DFT results

## theta-CuAl2 (space group I4/mcm)
DFT-r2SCAN results
E_f: -0.2 eV per atom
measured: formation enthalpy -40.2 kJ/mol (θ)

## ErNiGe (space group Pnma)
DFT-r2SCAN results
E_f: -0.9 eV per atom

## Y2ZnSe (space group Cmcm)
DFT-r2SCAN results
E_f: -1.2 eV per atom

## Pt2SeS (space group P-4m2)
DFT-r2SCAN results
bulk elastic modulus: 130 GPa

## Hf3Zn3N (space group Fd-3m), H_i center
DFT-r2SCAN results
H binding energy (one added atom): 0.49 eV
relaxation volume Ω_rel of an interstitial hydrogen atom: 0.3 Å³
difference in total cell magnetic moment (with minus without one interstitial H atom): 0.00 μ_B

## CrWO4 (space group C2/m)
r2SCAN, for its lowest face results
surface energy γ: 1.46 J m⁻²
surface ionization energy: 4.16 eV

## RbScSnO4 (space group Pm)
DFT-r2SCAN results
mean atomic volume: 17 Å3/atom

## LaBiSe(110) (space group P4/nmm)
DFT-r2SCAN results
work function φ: 3.5 eV

## Pt4Si(113) (space group P4/nmm)
DFT-r2SCAN results
surface energy per unit area: 1.6 J m⁻²

## C4P2F12(010) (space group P2_1/c)
r2SCAN+rVV10 results
surface energy per unit area: 0.1 J m⁻²

## Hf7VO16 (space group P1)
r2SCAN0 results
remark: the magnetic order is undecided
highest magnetic moment on any atom: 0.77 μ_B
Js: 0.04 T
E(lowest non-FM order) − E(FM): 0.0 meV per magnetic atom

## Ti4BN2 (space group Cmcm), neutral V_B center, boron-rich environment
DFT-r2SCAN results
E_f: 2.0 eV